Calculated properties

Task: estimate the TASK result for interstitial H near the interface of pseudomorphic Si0.5Ge0.5 on Si(001) (1.4 Å into the Si from interface 1, bonded to 2 Si at charge +1, bonded to 1 Si at charge -1) (remark: one site in one model; shallow levels aren't counted).
Answer: stable charge with the Fermi level at the VBM of Si0.5Ge0.5 1 e and stable charge with the Fermi level at the CBM of Si0.5Ge0.5 -1 e